Calculated properties

- Th3P4-type La3S4: r2SCAN+rVV10 crystallographic density Dx 5.46 g/cm3, energy relative to the most stable decomposition products 13 meV per atom, cohesive energy Ec 6.08 eV/atom, total DOS at the Fermi energy 0.91 per eV per atom [lab value: density 5.44 g/cm³ (x-ray), cohesive energy 971.2 kcal/mol]
- ZnCsPS4 in I-4: r2SCAN+rVV10 net magnetic moment μ 0.0 μB/atom